## dissociation of Mo(HF)(NH)F3* into Mo(NH)F3* and HF* on Mo/N-terminated β-Mo2N(001)
optB88-vdW//rev-vdW-DF2 results
remark: this method puts whole depositions too far uphill
reaction energy E_rxn, non-interacting separate adsorbates: -0.09 eV

## Al at the symmetric Σ3 (111)[1-10] tilt GB in body-centered cubic Mo, substitutional (Mo replaced), solute loading 2.91 atoms per nm²
LAK + Landauer transport results
remark: the same calculation in r2SCAN missed its lab check on pure metals' clean boundaries; may not be converged
added area-specific resistance vs. the undoped boundary: 0.189 fΩ m²
Sharvin-corrected specific resistance: 0.996 fΩ m²
average probability of electron reflection: 53.7 %
area-normalized Landauer conductance: 0.5385 ×10¹⁵ S/m²

## gas-phase dissociative ionization e⁻ + Si(allyl)H3 → Si(allyl)H2 + H⁺ + 2 e⁻
B2GP-PLYP-D3(BJ)//ωB97X-D3(BJ) results
remark: not checked against measurements
thermodynamic threshold energy at 0 K: 17.53 eV

## gas-phase reaction NH3 + SiH(NH2)3 → H2 + Si(NH2)4, second reactant: a molecular model of a hydride on nitride; surface modeled: silicon nitride
ωB97X-D3(BJ) results
entropy of the singlet transition state relative to the separated reactants at 298 K and 1 bar: -166.8 J/(mol K)
ZPE correction to the singlet barrier height measured from the isolated reactants: -1.1 kJ mol⁻¹

## gas-phase dissociative electron attachment e⁻ + Ir(dmae)2 → Ir(dmae)⁻ + dmae, dmae: 2-dimethylaminoethoxo
PBE0-D3(BJ)//ωB97X-D3(BJ) results
remark: not checked against measurements; a ground state's spin is unsure
thermodynamic threshold energy at 0 K: 4.98 eV

## the aqueous cleavage of the Si-Si bond of SiH2-SiH2 in the ring SiH2(SiH2)5 (a cluster model of amorphous silicon) by water, 3 further explicit waters, in pure water, associative path
LC-ωPBE-D3(BJ)/SMD//B3LYP-D4 results
remark: this method missed its lab check; in ωB97M-V/SMD it lies below a neighboring minimum, so is no barrier from that side
Gibbs activation energy ΔG‡ of TS1 measured from the separate reactants (2 H transfers with formation of the Si-O bond, 25 °C): 120.7 kJ mol⁻¹
free energy of the third transition state (2 hydrogen transfers) relative to the isolated reactants at 25 °C: 115.6 kJ mol⁻¹

## clean NiSi(010) slab (Miller indices referred to the Pnma cell with b shortest), surface Ni atom (bonded to H and 4 Si, and to Si of the adsorbate; 0.2 Å above the adsorbate-free surface's top heavy atom) beside intact adsorbed SiH3(NiPr2), at a coverage of 0.89/nm²
PBEsol ΔSCF on r2SCAN+rVV10 geometries results
remark: its lab check passed, but had no case like this; the thin slab distorts; the surface is metastable, as it has a lower form; its calibration, in a metal, may not carry over
Ni 2p3/2 core-electron binding energy (CEBE) from E_F on a scale anchored to one measured line: 853.76 eV

## elementary step CHCCHCCHCHO* + * → CHCCHCCHCO* + H* on Ru(0001)
RPBE//rev-vdW-DF2 results
remark: not checked against measurements
reaction energy E_rxn, non-interacting separate adsorbates: -0.44 eV

## gaseous VH⁺, quartet, cation of: vanadium monohydride
ωB97X-D3(BJ) results
zero point energy (ZPE): 0.114 eV
harmonic vibrational frequency: 1842 cm^-1

## tetragonal Ru2Al3 (space group I4/mmm), no deviation from stoichiometry
PBEsol + transition-state theory with r2SCAN vibrations results
remark: the same calculation in r2SCAN missed its lab check on diffusion in compounds; uses lower magnetic states in which it wasn't relaxed; a lower path may exist
Arrhenius activation energy of the basal-plane mass-transport diffusion coefficient of complete formula units (not a tracer coefficient) at 300 °C: 4.50 eV
log10 D of whole formula units (D in cm²/s, net transport, not tracer) at 100 °C, perpendicular to the c axis: -61.1
log10 D of whole formula units (D in cm²/s, net transport, not tracer) at 300 °C, perpendicular to the c axis: -39.9
log10 D of whole formula units (D in cm²/s, net transport, not tracer) at 400 °C, perpendicular to the c axis: -34.1

## amorphous SiO2 with 4.1 OH per nm², reaction O-H* + HfCl4 → O-HfCl3* + HCl at a full inhibitor layer of 1,2,4-triazole (bound by triazole + OH* → C2H2N3* + H2O; 3.4 per nm²), 1.45 nm² cell, gas at 10 Pa
transition-state theory on rev-vdW-DF2//r2SCAN+rVV10 results
remark: not checked against measurements; one patch of a glass that a learned potential made; the slab has a lower form; with estimated vibrations
log10 of the site-normalised net rate (s⁻¹) at 150 °C, parallel reactions not considered: -15.3
log10 of the site-normalised net rate (s⁻¹) at 250 °C, parallel reactions not considered: -10.8
log10 of the site-normalised net rate (s⁻¹) at 350 °C, parallel reactions not considered: -9.2

## clean Si(001)-(2×1) with a subsurface C atom under the reaction site, reaction PH3(g) → PH2* + H* (dissociative adsorption) at the two atoms of one dimer (bare Si and bare Si), surface cell area 2.36 nm²
transition-state theory on rev-vdW-DF2//r2SCAN+rVV10 results
remark: r2SCAN+rVV10 missed its lab check on barriers; the adsorbed state is at another site
log10 of the rate constant in s⁻¹ from the adsorbed state at 400 °C: 7.5
log10 of the rate constant in s⁻¹ from the adsorbed state at 600 °C: 8.6
log10 of the rate constant in s⁻¹ from the adsorbed state at 800 °C: 9.2
log10 of the rate constant in s⁻¹ from the adsorbed state at 1000 °C: 9.7

## the gas-phase ligand exchange Al(CH3CH(CH3)O)(CH3)2 + SiH3N(CH3)2 → Al(CH3CH(CH3)O)(N(CH3)2)(CH3) + SiH3CH3
ωB97M-V//ωB97X-D3(BJ) results
remark: not checked against measurements
reaction enthalpy ΔH_r (298 K): -38.6 kJ mol⁻¹
Gibbs free energy of reaction at 100 °C and 1 bar: -26.6 kJ mol⁻¹
Gibbs free energy of reaction at 200 °C and 1 bar: -23.4 kJ mol⁻¹
Gibbs free energy of reaction at 300 °C and 1 bar: -20.1 kJ mol⁻¹
Gibbs free energy of reaction at 400 °C and 1 bar: -16.9 kJ mol⁻¹

## amorphous indium gallium zinc oxide with an atomic ratio of In:Ga:Zn = 3:1:2, O atom (bonded to 3 In and 1 Zn at 2.13 to 2.20 Å), melt-quench model no. 7, without defects
r2SCAN results
remark: such values missed their lab check; a learned potential made the glass; the sign means little, as η is near 1
NQCC C_Q for ¹⁷O: 1.24 MHz
quadrupolar asymmetry parameter η_Q: 0.94

## bare platinum(111), MoCl5 adsorbed, 1.07 nm² supercell, gas pressure 10 Pa
transition-state theory on rev-vdW-DF2//r2SCAN+rVV10 results
remark: this method missed its lab check on desorption; includes a change of the surface's moments; its electronic state is in doubt
log10 of the equilibrium fractional coverage by the intact molecule at 250 °C, ignoring reactions: 0.0

## β-Si3N4(0001) with 6.0 NH2/nm² and 6.0 NH/nm², band of the C-H stretch of CH3 bonded to N (the higher in wavenumber of 2 such; 2 modes per cell) at the reacting site after the step N-H* + SiMe3(NMe2) → N-SiMe2(NMe2)* + CH4, 1.5 nm² supercell
r2SCAN+rVV10 results
remark: such values missed their lab check in r2SCAN+rVV10; the product may have lower forms
minimum harmonic wavenumber among the band's modes: 2984 cm^-1
ω_harm (highest mode of the band): 3004 cm^-1

## the reaction cyclo[CCCCHCHCH]* → CCHCHCHCC* on Rh(211)
RPBE//rev-vdW-DF2 results
remark: the barrier may be too low, as DFT didn't follow the whole path
E_TS − E_IS, with the adsorbed reactant as initial state: 0.76 eV

## α-aluminium oxide (space group R-3c), Cl-N pair (ClO–NO), charge 0, C1 symmetry, local vibrational mode: the only one
r2SCAN results
proportion of the vibrational mode's kinetic energy localised on the nitrogen of the defect: 0.72
KE(Al)/KE(mode) for Al at 1.83 Å from defect N (higher ratio of 2 such atoms): 0.06
fractional contribution to the mode's kinetic energy from the smaller contributor of 2 aluminum atoms 1.83 Å from the defect's nitrogen: 0.04
inclination to the c axis of the motion of the nitrogen atom in the defect: 47 deg

## amorphous InGaZnO4 of low density (5.24 g/cm³), In atom (bonded to 5 O; 3.95 Å from the defect) at interstitial H (charge -1; as a hydroxyl; nearest metals Ga at 2.4 Å, Zn at 2.8 Å, In at 2.9 Å, Ga at 3.0 Å and Ga at 3.2 Å)
LAK on r2SCAN geometries results
remark: such values missed their lab check, which had only other elements; a learned potential made the glass; it may ionize in a larger cell; metals trap two of the electrons, and in HSE06 such forms are almost never as stable as charge +1; includes a lasting rearrangement of the glass
nuclear quadrupole interaction constant C_Q(¹¹⁵In): -225 MHz

## vanadium atom replacing one tungsten atom in a freestanding 2H-phase WS2 monolayer biaxially stretched by 4%
dielectric-dependent range-separated hybrid r2SCAN results
q_max (stable charge states): 0.00 e
lowest thermodynamically stable charge state: -1 e

## amorphous In-Zn-O with In:Zn = 5:1, O atom (bonded to 4 In; 3.22 Å from the defect) at interstitial H (charge -1; as a hydroxyl; nearest metals Zn at 2.5 Å, In at 2.6 Å, In at 2.8 Å, In at 2.9 Å and In at 2.9 Å)
HSE06 on r2SCAN geometries results
remark: such values missed their lab check; a learned potential made the glass; it may ionize in a larger cell; metals trap two of the electrons, and in HSE06 such forms are almost never as stable as charge +1; includes a lasting rearrangement of the glass
NQCC C_Q for ¹⁷O: 3.00 MHz

## NiAl(110) (clean surface), C atom (in C4F4; bonded to F and 2 C) of reacted hexafluorobutadiene (split into 2 × F (on Al) and C4F4 (on Al and Ni)), at a coverage of 1.08/nm²
r2SCAN ΔSCF on r2SCAN+rVV10 geometries results
remark: not checked against measurements; other products may be lower
core-level C 1s binding-energy shift (relative to C bonded to 2 C and F in gaseous C4F6, after adding the adsorbate-free surface's work function): -3.29 eV
initial-state part of the C 1s shift (relative to C bonded to 2 C and F in gaseous C4F6, after adding the adsorbate-free surface's work function): 0.12 eV
final-state (screening) part of the C 1s shift (relative to C bonded to 2 C and F in gaseous C4F6, after adding the adsorbate-free surface's work function): -3.41 eV

## wurtzite-type AlN with lithium substituted on 4.17% and hafnium on 8.33% of the cation sites, unstressed single-domain crystal, disorder represented by a single Al42Hf4Li2N48 quasirandom cell
PBEsol results
remark: not checked against measurements
C11: 330 GPa
C12: 132 GPa
C13: 114 GPa
C33: 284 GPa
C44: 100 GPa

## m-ZrO2 (space group P21/c) with substitutional Ta at 6.25% of cation sites and N at 3.12% of anion sites, fully relaxed, single Zr30Ta2O62N2 SQS
r2SCAN+rVV10 results
remark: not checked against measurements
mean electronic dielectric constant: 5.05

## Al vacancy on Al-terminated D513 Ni2Al3(10-10), most stable bulk-truncated termination
PBEsol results
remark: the same calculation in r2SCAN missed its lab check on pure metals' adatoms
E_m (∥ [010]): 1.53 eV
activation energy Q for [010] diffusion, formation plus migration, at exact stoichiometry and 300 °C: 2.41 eV
energy barrier to migration at right angles to [010]: 2.02 eV
sum of formation and migration energies for diffusion across [010], stoichiometric composition at 300 °C: 2.89 eV

## gaseous AlOF2, name: difluorooxoaluminium
r2SCAN-D4//ωB97X-D3(BJ) results
remark: not checked against measurements
IP_vert: 12.62 eV
AIE: 12.04 eV
electron affinity (vertical): 2.87 eV
EA (adiabatic): 3.30 eV
VDE (anion): 3.73 eV

## the gas-phase dissociation InMe2I → InMe2 + I
PBE0-D3(BJ)//ωB97X-D3(BJ) results
remark: not checked against measurements
energy required to break the bond at T = 0 K: 3.19 eV

## Mo-decorated Σ9 (221)[1-10] symmetric tilt grain boundary in fcc Cu, substitutional (Cu replaced), solute loading 2.61 atoms per nm²
LDA + Landauer transport results
remark: the same calculation in r2SCAN missed its lab check on pure metals' clean boundaries; what a magnetic solute adds depends strongly on the functional; the functionals differ on the solute's moment; may not be converged; its magnetic state is unsure
spin-up specific resistance: 2.01 fΩ m²
spin-down areal resistance: 2.01 fΩ m²

## reaction Si3H8* → SiH3SiH2SiH2* + H* on Si-terminated ZrSi2(021) (axes c < a < b)
r2SCAN+rVV10//rev-vdW-DF2 results
remark: not checked against measurements; a pose with a barely broken bond is lower
reaction energy E_rxn, non-interacting separate adsorbates: -1.62 eV

## elementary step *CH3CC → *CH2CC + *H over Sc/Si-terminated ScSi(010) (lattice parameters ordered c < a < b)
rev-vdW-DF2 results
length of the breaking C-H bond in the transition state: 1.80 Å
ν‡ (magnitude of the imaginary frequency, fixed slab): 780 cm^-1
net Bader charge of the adsorbate at the transition state: -2.43 e
ZPE difference between transition state and initial state: -0.15 eV

## rutile TiO2 with 1 Zr for Ti in 8 formula units, (110) film clamped to the lattice of IrO2, space group P1, the ideal rutile cell's axes a ≤ b, single domain at 0 K and fixed strain
LDA results
remark: the same calculation in r2SCAN+rVV10 missed its lab check; for one orientation of the dopants; the cell is polar, so this may be a frozen ferroelectric's response; undoped rutile TiO2 comes out much too soft
average static permittivity ⟨ε_s⟩: 234
through-thickness static relative permittivity: 171
static ε_r (E ∥ a): 184
static κ along the b axis: 179
total (ionic + electronic) dielectric constant in the c direction: 338

## near-interfacial V_O defect containing 2 added H atoms, a-HfO2 on a-InGaZnO4, within non-crystalline HfO2, 0.0 Å from interface no. 1
HISS results
remark: one site in one model; a metastable level in HSE06; the glass itself may hold the carrier; the passivant doesn't stay bonded at the defect; the defect moves or rebonds away from this site; includes a wider rearrangement of the stack; the same calculation in HSE06 missed its lab check
(+3/+2) charge transition level above the VBM of amorphous InGaZnO4: 3.13 eV